| Formula | System | Theory | Remark | Quadrupole coupling C_Q of ¹⁷O [MHz] |
|---|---|---|---|---|
| a-InGaZnO4 cooled at a rate of 270 × 10¹² K/s | O atom (bonded to 1 In and 2 Ga at 1.78 to 2.05 Å), quenched structure 8, no defects | HSE06 on r²SCAN geometries | such values missed their lab check; a learned potential made the glass; the sign means little, as η is near 1 | 5.42 |